Simulation summary

According to optB88-vdW//rev-vdW-DF2, CH3CH2OH* → CH2CH2OH* + H* on Ru(0001) with 1.9 nm⁻² of preadsorbed 1,3-cyclohexadiene (1.59 nm² cell, chd: 1,3-cyclohexadiene) (remark: the same calculation in rev-vdW-DF2 missed its lab check on clean surfaces' barriers; the clean surface's cell may differ in width) has a change in transition-state energy from the clean surface, with both energies relative to the gas of 0.23 eV.